Computed values

We ran r2SCAN on TiSe2 (titanium diselenide) (P21/c, No. 14) and found that its average distance from Ti to its 7 nearest neighbors is 2.631 angstrom.